Computed values

r²SCAN predicts that Sr3Ag3Al8 (Immm, orthorhombic) has an ε_1 at 633 nm of -1.4 and an imaginary part of the dielectric function at 633 nm of 25.

HSE gives RbTlFe2Br8 (P-1, triclinic) a computed E_g (direct) of 3.01 eV and a computed band-gap energy (incl. SOC) of 2.92 eV.

r²SCAN gives La2Rh5Ge4 (Fmmm, orthorhombic) a La 5d orbital occupancy per atom of 2.0, a barycentre of the filled part of the La 5d band referenced to the Fermi energy of -2.81 eV, a La 4f orbital occupancy per atom of 0.2, a barycentre of the filled part of the La 4f band referenced to the Fermi energy of -2.05 eV, a Rh 4d orbital occupancy per atom of 8.4 and a barycentre of the filled part of the Rh 4d band referenced to the Fermi energy of -2.94 eV.

r²SCAN gives WRu2Be (Fm-3m, cubic) a DOS at the Fermi level of 0.10 per eV per atom.

r²SCAN gives PbFCl-type LaSeF (P4/nmm) a ΔE_hull of 8 meV atom⁻¹, a cohesive energy E_c of 5.78 eV atom⁻¹ and a crystal density of 6.35 g cm⁻³.

r²SCAN gives Au2AgGa (P4/mmm, tetragonal) an optical reflectivity R at 450 nm of 66 %, an optical reflectivity R at 550 nm of 70 %, an optical reflectivity R at 633 nm of 72 % and an optical reflectivity R at 650 nm of 72 %.

r²SCAN predicts that Li2InGaO4 (P2/m, monoclinic) has a hole eff. mass (11° from [10−1]) of 1.2 m₀, an effective hole mass parallel to b of 2.6 m₀ and a hole eff. mass (13° from [101]) of 2.9 m₀.

r²SCAN predicts that Ba2Au7Zn12 (P-6, hexagonal) has a mean net atomic charge of Ba from Bader analysis of 1.28 e, a mean net atomic charge of Au from Bader analysis of -0.97 e and a mean net atomic charge of Zn from Bader analysis of 0.35 e.

r²SCAN predicts that recoil-free γ-ray resonance absorption by ruthenium-99 in Th6RuSn2 (P-62m, hexagonal) has a Ru isomer shift δ (vs. Ru metal) of 0.13 mm/s, a Ru quadrupole coupling constant of 0.54 mm/s, a Ru-site V_zz of 6.93 ×10²¹ V/m² and an EFG asymmetry (Ru) of 0.00.

r²SCAN+rVV10 predicts that BaSr2Ge3S9 (P-1, triclinic) has a bulk modulus B_0 of 28 GPa.

r²SCAN gives Y2MgIrO6 (R3, rhombohedral) a volume of 12 Å^3/atom.

r²SCAN+rVV10 predicts that LiPbPaS4 (Imma, orthorhombic) has a Li-site V_zz of 0.045 ×10²¹ V/m², an EFG asymmetry (Li) of 0.05, an absolute value of the nuclear quadrupole coupling constant of lithium of 0.043 MHz, a highest ν_NQR(Li) of 0.022 MHz, a Pb-site V_zz of 5.09 ×10²¹ V/m² and an EFG asymmetry (Pb) of 0.32.

r²SCAN predicts that La6Mg5Zn (Cmmm, orthorhombic) has a mean net atomic charge of La from Bader analysis of 0.70 e, a mean net atomic charge of Mg from Bader analysis of -0.57 e and a mean net atomic charge of Zn from Bader analysis of -1.38 e.

r²SCAN+rVV10 predicts that NaAu3HfTe4 (P-43m) has a Te 5p orbital occupancy per atom of 4.5 and a tellurium 5p band centre (filled states only, valence band top at zero) of -3.04 eV.

r²SCAN gives Ba2SrAlSi2 (Ibam, orthorhombic) a volume of 33 Å^3/atom.

r²SCAN gives Zr2TaRh (P4/mmm, tetragonal) a Zr-site V_zz of 0.40 ×10²¹ V/m², an EFG asymmetry (Zr) of 0.00, an absolute value of the nuclear quadrupole coupling constant of zirconium of 1.69 MHz, a highest ν_NQR(Zr) of 0.506 MHz, a Ta-site V_zz of 26.2 ×10²¹ V/m² and an EFG asymmetry (Ta) of 0.00.

r²SCAN with spin–orbit coupling gives Cs3KAu6S5 (P31m) an E_g (r2SCAN+SOC) of 2.38 eV.

r²SCAN gives Sc3AsTe2 (C2/m, monoclinic) an Im ε_inter at ħω = 3 eV of 7.6 and an Im ε_inter at ħω = 5 eV of 9.4.

r²SCAN predicts that MgCdS2 (P3m1, trigonal) has a ΔE_hull of 86 meV atom⁻¹, a cohesive energy E_c of 3.33 eV atom⁻¹ and a crystal density of 3.85 g cm⁻³.

r²SCAN gives BaHfCuAs3 (Cmcm, orthorhombic) a ħω_p of 2.03 eV, a square root of the mean-square Fermi velocity of 4.56 ×10⁵ m/s, a ρλ of 62.7 ×10⁻¹⁶ Ω m², a minimum unscreened plasma frequency of 0.86 eV, a maximum plasma energy ħω_p of 2.47 eV and a ρλ product along the best axis of 39.3 ×10⁻¹⁶ Ω m².

r²SCAN gives LaPd2Cu (R-3m) a La 5d orbital occupancy per atom of 2.0, a barycentre of the filled part of the La 5d band referenced to the Fermi energy of -2.52 eV, a La 4f orbital occupancy per atom of 0.2, a barycentre of the filled part of the La 4f band referenced to the Fermi energy of -2.36 eV, a Pd 4d orbital occupancy per atom of 9.3 and a barycentre of the filled part of the Pd 4d band referenced to the Fermi energy of -3.09 eV.

r²SCAN gives HfZr3As4 (P3m1, trigonal) a DOS at the Fermi level of 0.33 per eV per atom.

r²SCAN predicts that Y12Rh6In (Im-3) has a ħω_p of 1.45 eV, a square root of the mean-square Fermi velocity of 1.68 ×10⁵ m/s and a ρλ of 43.0 ×10⁻¹⁶ Ω m².

r²SCAN+U+rVV10 gives Mn3TiO8 (R-3m) a heat of formation of -2.1 eV atom⁻¹.

r²SCAN predicts that HfZrAgAu (P4mm, tetragonal) has a modulus of rigidity of 58.4 GPa, an E-modulus of 153 GPa, a Poisson's ratio of 0.31, a crystal density of 12.2 g cm⁻³, an inverse volume compressibility of 133 GPa and a universal anisotropy factor A_U of 0.77.

r²SCAN+U gives NiPtF6 (P-31c) a m* of holes parallel to the (001) plane of 7.0 m₀ and a c-axis hole effective mass of 5.7 m₀.

r²SCAN predicts that BaZnGa2Sn (Imm2) has a bare conduction-electron plasma energy E_p of 3.95 eV, a minimum unscreened plasma energy over polarizations of 2.57 eV, a first (lowest) plasmon energy of 11.62 eV, a fraction of incident sunlight absorbed by an opaque specimen of 38 %, a T_vis of a 10 nm film of 19 % and a hyperbolic spectral bandwidth Δ(ħω) of 0.00 eV.

r²SCAN gives SrCu2AlSe4 (I-42m, tetragonal) an EFG asymmetry (Al) of 0.00, an absolute value of the nuclear quadrupole coupling constant of aluminum of 0.179 MHz, a highest ν_NQR(Al) of 0.054 MHz, a Se-site V_zz of -17.9 ×10²¹ V/m² and an EFG asymmetry (Se) of 0.56.

r²SCAN gives CaY2Cu3 (P4/mmm) a minimum Y–Cu interatomic distance of 2.92 Å and a minimum Ca–Cu interatomic distance of 3.14 Å.

r²SCAN predicts that Ta4AlB10 (P6/mmm, hexagonal) has a C11 of 616 GPa, a C12 of 89.6 GPa, a C13 of 164 GPa, a C33 of 420 GPa and a C44 of 124 GPa.

HSE gives Tl2UI4F2 (C2/m, monoclinic) a computed E_g (direct) of 3.34 eV.

r²SCAN+rVV10 gives CsReBrCl3 (Ama2, orthorhombic) a DOS effective mass m_d* of the conduction band of 11 m₀, a conduction-band effective DOS at 300 K of 9.1e+20 cm^-3, an energy separation between the two lowest conduction bands of 0.00 eV, a valence-band hole effective mass of 42 m₀, a valence band DOS mass of 11 m₀ and a hole effective density of states (Nv) at 300 K of 9.6e+20 cm^-3.